Relaxed structures from a DFT study of Au on Ga's site at the perfect screw dislocation in GaAs (F-43m)

They can include metastable forms and reference structures, such as a clean host or a free molecule. Learned potentials proposed many of the starting structures, and made any amorphous part.

The defect in the dipole's cell (As288AuGa287, charge +1), relaxed in r2SCAN:
576
Lattice="21.2493 -19.6576 2.0034 20.655 19.6576 -2.0062 0 0 16.0337" pbc="T T T"
Ga 30.109 10.231 -0.963
As 13.846 9.336 -0.755
Ga 13.839 6.883 -0.683
As 27.777 9.467 -0.747
As 25.466 6.185 -0.56
Ga 16.159 10.17 -0.6
Ga 23.126 10.26 -0.565
As 16.161 12.626 -0.561
Ga 25.431 13.559 -0.588
As 18.511 6.121 -0.509
Ga 20.822 6.962 -0.488
As 20.812 9.418 -0.529
As 23.116 12.718 -0.502
Ga 18.468 13.471 -0.47
Ga 18.539 3.668 -0.365
As 18.442 15.925 -0.317
Ga 20.741 16.785 -0.29
Ga 40.714 0.397 0.044
As 20.66 19.234 -0.018
Ga 5.788 0.484 0.114
Ga 30 0.539 0.339
Ga 14.121 -2.956 0.38
Ga 27.952 -2.789 0.396
As 5.687 2.925 0.385
Ga 35.973 3.599 0.446
As 33.668 2.72 0.623
Ga 8.002 3.699 0.617
As 11.853 -3.882 0.694
As 8.009 6.167 0.726
As 30.393 -6.973 0.8
Ga 11.812 -6.298 0.776
Ga 31.29 6.948 0.918
As 10.338 9.405 0.966
As 31.293 9.408 0.991
As 9.461 -6.97 1.125
Ga 32.727 -6.267 1.144
Ga 10.329 6.943 1.054
As 28.944 6.247 1.227
Ga 12.672 10.163 1.207
As 32.637 -3.836 1.293
As 12.724 2.785 1.324
Ga 28.956 3.822 1.304
Ga 26.617 10.281 1.299
As 15.018 6.089 1.367
As 17.328 9.375 1.422
As 24.297 9.455 1.424
As 26.617 12.743 1.369
Ga 14.994 13.444 1.43
Ga 7.04 -2.767 1.53
Ga 15.029 3.631 1.515
As 21.992 6.155 1.524
Ga 17.333 6.919 1.472
Ga 24.304 6.999 1.452
Ga 19.64 10.215 1.476
As 19.629 12.671 1.53
Ga 21.937 13.514 1.526
As 4.739 -3.638 1.59
Ga 34.954 -2.961 1.648
As 26.661 2.911 1.579
As 10.709 -0.567 1.658
As 19.711 2.85 1.676
Ga 22.013 3.699 1.664
As 21.9 15.968 1.688
Ga 12.942 0.369 1.914
Ga 26.596 0.445 1.887
As 17.501 -0.454 2.018
As 34.831 -0.516 1.958
As 24.333 -0.395 1.97
Ga 37.175 0.349 2.039
Ga 2.282 0.442 2.009
Ga 19.794 0.402 1.964
As 6.955 -0.331 2.097
As 20.001 -16.809 2.305
Ga 22.306 -15.952 2.314
As 22.197 -3.69 2.274
Ga 17.57 -2.906 2.27
Ga 24.498 -2.835 2.305
As 22.286 -13.496 2.447
As 19.924 -6.989 2.437
Ga 22.233 -6.144 2.435
As 15.269 -3.753 2.401
As 29.253 -3.531 2.445
As 37.153 2.796 2.405
Ga 4.536 3.739 2.406
Ga 17.623 -12.749 2.498
Ga 24.599 -12.653 2.515
As 17.62 -10.289 2.546
As 24.603 -10.19 2.539
Ga 19.933 -9.447 2.491
Ga 15.28 -6.208 2.54
As 15.308 -13.592 2.602
As 26.929 -6.872 2.575
Ga 10.61 -2.914 2.613
Ga 26.919 -9.337 2.663
Ga 29.263 -6.019 2.717
As 9.174 3.016 2.718
Ga 12.967 -9.48 2.766
As 12.97 -7.03 2.776
Ga 32.478 3.626 2.761
As 32.479 6.094 2.851
Ga 30.03 0.594 2.957
Ga 30.114 10.247 3.046
Ga 9.073 0.611 3.065
As 11.523 6.112 3.126
As 33.935 -7.046 3.181
Ga 8.29 -6.099 3.193
Ga 11.522 3.643 3.224
As 30.13 3.009 3.272
Ga 13.842 6.914 3.331
Ga 27.784 7.008 3.284
As 13.837 9.376 3.26
As 27.785 9.465 3.275
As 8.314 -3.628 3.365
Au 31.571 -2.912 3.362
Ga 16.158 10.186 3.41
Ga 23.123 10.253 3.444
Ga 25.427 13.551 3.413
As 18.505 6.11 3.499
As 25.469 6.19 3.45
Ga 20.817 6.956 3.518
As 20.81 9.412 3.478
As 16.152 12.642 3.451
As 23.114 12.71 3.504
Ga 18.462 13.483 3.543
As 36.235 -3.759 3.59
As 16.217 2.809 3.578
Ga 18.528 3.654 3.645
Ga 25.49 3.736 3.569
Ga 38.534 -2.906 3.703
Ga 3.544 -2.831 3.653
As 23.187 2.889 3.685
As 18.431 15.939 3.7
Ga 20.73 16.792 3.726
As 27.89 -0.315 3.869
As 38.45 -0.456 3.968
As 3.385 -0.391 3.996
As 20.961 -0.423 3.99
Ga 16.261 0.37 3.962
Ga 23.239 0.44 3.962
Ga 40.744 0.403 4.012
As 20.635 19.241 4.005
As 13.933 -0.482 4.064
Ga 33.817 0.302 4.119
Ga 5.652 0.444 4.076
As 23.482 -16.766 4.292
Ga 18.814 -16.01 4.34
As 18.74 -3.727 4.286
Ga 21.039 -2.873 4.253
Ga 18.763 -6.182 4.436
As 25.725 -3.628 4.355
Ga 14.076 -2.928 4.387
Ga 28.045 -2.746 4.378
As 5.71 2.914 4.394
As 18.797 -13.55 4.481
As 25.769 -13.461 4.525
Ga 21.111 -12.7 4.46
As 21.108 -10.241 4.496
Ga 23.424 -9.395 4.527
As 16.455 -7.023 4.528
As 23.421 -6.936 4.46
Ga 25.737 -6.086 4.541
As 31.568 -0.606 4.502
Ga 35.967 3.609 4.473
Ga 16.458 -9.479 4.567
Ga 14.146 -12.768 4.652
Ga 28.082 -12.634 4.689
As 14.147 -10.315 4.719
As 28.09 -10.174 4.689
As 11.743 -3.663 4.679
As 33.657 2.75 4.67
Ga 7.997 3.843 4.674
As 7.99 6.268 4.747
As 30.428 -6.902 4.799
Ga 11.76 -6.148 4.776
Ga 30.414 -9.373 4.905
Ga 31.286 6.936 4.918
As 10.339 9.438 4.967
As 31.29 9.398 4.992
As 9.451 -6.946 5.141
Ga 32.778 -6.207 5.138
Ga 10.334 6.974 5.053
As 28.964 6.163 5.249
Ga 12.661 10.215 5.225
As 32.947 -3.77 5.287
Ga 26.606 10.29 5.304
As 12.718 2.735 5.361
Ga 28.961 3.698 5.371
As 15.014 6.071 5.37
As 17.327 9.372 5.427
As 24.293 9.45 5.433
As 26.6 12.742 5.38
Ga 7.059 -2.808 5.503
Ga 15.026 3.606 5.53
As 21.987 6.156 5.531
Ga 17.329 6.913 5.479
Ga 24.298 6.993 5.462
Ga 19.64 10.214 5.482
As 19.633 12.673 5.534
Ga 14.992 13.448 5.454
Ga 21.944 13.52 5.532
As 4.745 -3.653 5.59
As 26.643 2.929 5.592
Ga 35.19 -2.928 5.659
Ga 9.037 0.56 5.671
As 19.711 2.85 5.68
Ga 22.013 3.702 5.667
As 21.912 15.976 5.691
Ga 19.777 0.4 5.939
Ga 26.742 0.491 5.865
As 17.497 -0.463 5.963
As 35.153 -0.484 5.976
As 6.83 -0.385 6.026
As 24.441 -0.377 5.979
Ga 37.39 0.394 6.041
Ga 12.846 0.328 6.129
Ga 2.275 0.441 6.055
As 20.007 -16.807 6.305
Ga 22.31 -15.957 6.314
As 22.226 -3.679 6.285
Ga 17.56 -2.911 6.262
Ga 24.535 -2.822 6.314
As 19.934 -6.981 6.449
Ga 22.246 -6.136 6.444
As 15.262 -3.762 6.381
As 37.202 2.823 6.407
Ga 4.531 3.734 6.388
As 22.29 -13.501 6.452
Ga 17.625 -12.743 6.509
Ga 24.601 -12.656 6.522
As 24.597 -10.2 6.546
Ga 19.938 -9.44 6.501
Ga 15.277 -6.216 6.533
As 29.258 -3.627 6.536
As 15.309 -13.583 6.622
As 17.624 -10.282 6.559
As 26.914 -6.912 6.584
As 9.168 2.876 6.648
Ga 12.962 -9.484 6.739
Ga 26.915 -9.371 6.667
As 12.96 -7.029 6.723
Ga 29.235 -6.084 6.746
Ga 10.606 -3.014 6.825
Ga 32.431 3.636 6.804
As 32.46 6.102 6.864
As 31.659 -0.556 7.032
As 10.691 -0.588 7.08
As 11.505 6.111 7.122
Ga 30.109 10.233 7.052
As 33.912 -6.975 7.231
Ga 8.268 -6.106 7.213
Ga 31.596 -2.987 7.155
Ga 11.476 3.646 7.195
As 13.84 9.357 7.247
Ga 13.835 6.898 7.324
Ga 27.775 7.021 7.26
As 27.777 9.468 7.267
As 8.269 -3.648 7.405
As 30.122 2.873 7.362
Ga 16.157 10.176 7.417
Ga 25.431 13.559 7.429
As 18.512 6.121 7.507
As 25.467 6.184 7.457
Ga 20.822 6.963 7.528
As 20.813 9.419 7.488
Ga 23.126 10.261 7.452
As 16.158 12.63 7.46
As 23.115 12.719 7.516
Ga 18.467 13.474 7.549
As 16.241 2.812 7.591
Ga 25.484 3.729 7.606
As 36.268 -3.762 7.666
Ga 3.56 -2.824 7.655
As 23.178 2.888 7.69
Ga 18.539 3.668 7.651
As 18.456 15.928 7.72
Ga 20.75 16.785 7.738
Ga 38.55 -2.9 7.75
Ga 33.833 0.342 7.915
Ga 23.227 0.437 7.933
As 38.456 -0.454 8.041
As 3.484 -0.38 8.009
As 20.932 -0.419 7.98
As 27.788 -0.38 7.964
Ga 16.425 0.376 7.963
As 20.663 19.235 8.001
As 14.184 -0.505 8.051
Ga 40.735 0.407 8.055
Ga 5.787 0.485 8.13
As 23.474 -16.765 8.303
Ga 18.843 -15.981 8.346
As 18.728 -3.72 8.288
Ga 21.031 -2.869 8.25
Ga 18.754 -6.177 8.441
As 25.715 -3.65 8.377
Ga 14.119 -2.956 8.395
Ga 28.033 -2.804 8.444
Ga 29.978 0.575 8.386
As 5.687 2.925 8.401
As 18.813 -13.531 8.487
As 25.766 -13.467 8.536
Ga 21.123 -12.692 8.464
As 21.114 -10.237 8.503
Ga 23.426 -9.397 8.536
As 16.443 -7.015 8.536
As 23.419 -6.942 8.471
Ga 35.985 3.616 8.467
Ga 16.448 -9.474 8.576
Ga 25.734 -6.104 8.551
As 33.68 2.747 8.646
Ga 8.002 3.699 8.633
Ga 14.131 -12.751 8.663
Ga 28.073 -12.624 8.735
As 14.127 -10.287 8.726
As 28.08 -10.173 8.717
As 11.851 -3.882 8.709
As 8.008 6.165 8.742
As 30.41 -6.933 8.825
Ga 11.811 -6.298 8.792
Ga 30.411 -9.398 8.928
Ga 31.289 6.955 8.934
As 10.335 9.403 8.98
As 31.293 9.413 9.007
As 9.46 -6.969 9.14
Ga 10.328 6.942 9.068
Ga 32.718 -6.14 9.202
As 28.941 6.259 9.246
Ga 12.667 10.168 9.212
As 32.711 -3.663 9.318
As 12.722 2.785 9.337
Ga 28.953 3.839 9.332
Ga 26.618 10.281 9.315
As 15.016 6.088 9.372
As 17.326 9.375 9.438
As 24.298 9.455 9.44
As 26.617 12.743 9.385
Ga 14.983 13.444 9.449
Ga 7.037 -2.767 9.548
Ga 15.027 3.629 9.525
As 21.992 6.155 9.539
Ga 17.331 6.918 9.487
Ga 24.304 6.999 9.468
Ga 19.638 10.214 9.493
As 19.627 12.67 9.549
Ga 21.935 13.514 9.545
As 4.736 -3.639 9.61
Ga 35.038 -2.925 9.633
As 26.664 2.909 9.599
As 10.707 -0.568 9.674
As 19.711 2.849 9.691
Ga 22.013 3.699 9.679
As 21.897 15.967 9.717
Ga 12.941 0.369 9.928
Ga 26.601 0.44 9.912
As 17.501 -0.454 10.032
As 34.902 -0.482 9.969
As 24.335 -0.394 9.99
Ga 2.284 0.44 10.028
Ga 19.793 0.402 9.978
Ga 37.225 0.376 10.049
As 6.951 -0.332 10.115
As 20.011 -16.802 10.319
Ga 22.312 -15.949 10.328
As 22.2 -3.69 10.287
Ga 17.569 -2.906 10.281
Ga 24.501 -2.836 10.316
Ga 22.234 -6.143 10.449
As 15.269 -3.752 10.415
As 37.173 2.816 10.421
Ga 4.533 3.732 10.423
As 22.287 -13.495 10.463
Ga 17.629 -12.741 10.515
Ga 24.598 -12.658 10.531
Ga 19.936 -9.443 10.506
As 19.925 -6.986 10.452
As 15.314 -13.579 10.619
As 17.623 -10.283 10.562
As 24.596 -10.199 10.556
As 26.913 -6.899 10.602
Ga 15.281 -6.207 10.554
As 29.27 -3.618 10.593
Ga 10.61 -2.914 10.629
Ga 26.909 -9.356 10.683
As 9.171 3.012 10.734
Ga 12.968 -9.478 10.781
As 12.97 -7.028 10.792
Ga 29.243 -6.089 10.772
Ga 32.479 3.641 10.782
As 32.479 6.105 10.867
Ga 30.015 0.616 10.966
Ga 9.071 0.608 11.083
As 11.52 6.105 11.14
Ga 30.114 10.248 11.063
As 33.924 -7.039 11.196
Ga 8.29 -6.1 11.209
Ga 11.519 3.638 11.239
As 30.129 3.021 11.296
Ga 13.843 6.901 11.338
Ga 27.782 7.014 11.304
As 13.839 9.357 11.26
As 27.785 9.469 11.294
As 8.314 -3.628 11.381
Ga 31.561 -2.913 11.38
Ga 16.153 10.181 11.426
Ga 25.428 13.548 11.43
As 18.503 6.109 11.514
As 25.468 6.191 11.467
Ga 20.815 6.954 11.534
As 20.81 9.41 11.494
Ga 23.123 10.252 11.46
As 16.147 12.639 11.466
As 23.115 12.708 11.52
As 36.221 -3.76 11.615
As 16.215 2.809 11.591
Ga 25.488 3.737 11.584
Ga 18.455 13.48 11.56
Ga 38.521 -2.908 11.734
Ga 3.542 -2.833 11.676
As 23.185 2.89 11.701
Ga 18.526 3.653 11.66
As 18.407 15.934 11.731
Ga 20.713 16.789 11.753
As 27.894 -0.329 11.896
As 38.456 -0.456 11.99
As 3.381 -0.394 12.018
As 20.956 -0.422 12.005
Ga 16.26 0.37 11.976
Ga 23.233 0.441 11.977
Ga 40.747 0.401 12.033
As 20.626 19.238 12.03
As 13.932 -0.482 12.08
Ga 5.649 0.439 12.096
Ga 33.889 0.364 12.111
As 23.481 -16.769 12.309
As 18.734 -3.727 12.299
Ga 21.031 -2.873 12.261
Ga 18.828 -15.997 12.355
As 25.685 -3.637 12.381
Ga 14.077 -2.928 12.402
Ga 27.986 -2.769 12.427
As 31.653 -0.577 12.362
As 5.705 2.907 12.413
As 18.803 -13.541 12.498
As 25.761 -13.472 12.541
Ga 21.115 -12.697 12.476
As 21.106 -10.24 12.513
Ga 23.42 -9.399 12.544
As 16.454 -7.021 12.544
As 23.41 -6.941 12.478
Ga 18.762 -6.181 12.451
Ga 35.984 3.63 12.488
Ga 16.459 -9.477 12.584
Ga 25.723 -6.097 12.56
Ga 14.147 -12.761 12.669
Ga 28.074 -12.653 12.708
As 14.148 -10.31 12.736
As 28.075 -10.201 12.709
As 11.744 -3.663 12.695
As 33.68 2.782 12.682
Ga 7.993 3.831 12.694
As 30.409 -6.97 12.839
Ga 11.761 -6.148 12.793
As 7.983 6.253 12.766
Ga 30.401 -9.425 12.934
Ga 31.284 6.939 12.937
As 10.336 9.404 12.992
As 31.29 9.4 13.01
Ga 10.33 6.948 13.075
As 9.452 -6.945 13.158
Ga 32.761 -6.309 13.191
Ga 12.672 10.143 13.244
As 32.797 -3.896 13.303
As 28.962 6.167 13.268
Ga 26.606 10.29 13.322
As 12.717 2.733 13.379
Ga 28.959 3.701 13.39
As 15.012 6.068 13.386
As 17.326 9.369 13.442
As 24.293 9.45 13.45
As 26.601 12.742 13.397
Ga 7.062 -2.81 13.521
Ga 15.025 3.604 13.547
As 21.986 6.156 13.547
Ga 17.327 6.91 13.495
Ga 24.297 6.993 13.478
Ga 19.64 10.212 13.498
As 19.634 12.67 13.549
Ga 14.98 13.433 13.471
Ga 21.944 13.517 13.548
As 4.748 -3.655 13.608
Ga 35.061 -2.965 13.633
As 26.64 2.932 13.606
Ga 9.037 0.556 13.689
As 19.708 2.85 13.696
Ga 22.011 3.702 13.683
As 21.912 15.973 13.706
Ga 26.733 0.495 13.877
As 17.494 -0.461 13.98
As 35.129 -0.515 13.986
As 6.83 -0.388 14.045
As 24.431 -0.374 13.993
Ga 19.774 0.399 13.955
Ga 12.847 0.327 14.145
Ga 2.269 0.436 14.077
Ga 37.37 0.371 14.057
As 20.007 -16.809 14.323
Ga 22.308 -15.96 14.332
As 22.195 -3.682 14.299
Ga 17.559 -2.91 14.278
Ga 24.491 -2.82 14.323
As 15.261 -3.761 14.397
As 37.193 2.807 14.422
Ga 4.525 3.727 14.407
As 22.286 -13.505 14.469
Ga 17.631 -12.735 14.527
Ga 24.596 -12.664 14.54
Ga 19.938 -9.439 14.519
As 19.927 -6.982 14.467
Ga 22.237 -6.138 14.461
As 15.317 -13.57 14.639
As 17.625 -10.278 14.577
As 24.587 -10.21 14.563
As 26.893 -6.931 14.602
Ga 15.277 -6.216 14.551
As 29.194 -3.655 14.556
Ga 26.903 -9.388 14.684
As 12.96 -7.028 14.74
As 9.168 2.871 14.668
Ga 12.963 -9.483 14.757
Ga 29.211 -6.114 14.764
Ga 10.609 -3.016 14.843
Ga 32.432 3.635 14.82
As 32.461 6.1 14.881
As 31.641 -0.63 14.965
As 10.693 -0.59 15.098
As 11.506 6.102 15.146
As 33.933 -7.075 15.233
Ga 8.27 -6.108 15.231
Ga 31.527 -3.067 15.198
Ga 11.477 3.64 15.217
Ga 27.775 7.02 15.279
As 8.272 -3.65 15.423
As 30.126 2.854 15.367
As 16.24 2.814 15.611
Ga 25.481 3.73 15.62
As 36.166 -3.774 15.664
Ga 3.561 -2.825 15.671
As 23.175 2.889 15.707
Ga 38.479 -2.914 15.766
Ga 33.786 0.304 15.913
Ga 23.221 0.438 15.95
As 3.484 -0.381 16.027
As 20.928 -0.419 15.998
As 27.779 -0.367 15.967
Ga 16.425 0.378 15.982
As 14.184 -0.505 16.069
As 38.426 -0.467 16.066
As 23.469 -16.769 16.323
As 18.721 -3.721 16.308
Ga 21.022 -2.869 16.271
Ga 18.835 -15.992 16.364
As 25.66 -3.655 16.376
As 18.809 -13.54 16.505
Ga 21.118 -12.698 16.482
As 21.109 -10.242 16.522
As 23.408 -6.947 16.488
Ga 18.752 -6.177 16.461
As 25.759 -13.474 16.554
Ga 16.448 -9.475 16.595
Ga 23.421 -9.402 16.554
As 16.441 -7.016 16.555
Ga 25.719 -6.106 16.563
Ga 14.132 -12.752 16.681
As 14.126 -10.288 16.745
As 28.068 -10.19 16.733
Ga 28.065 -12.638 16.753
Ga 30.397 -9.429 16.946
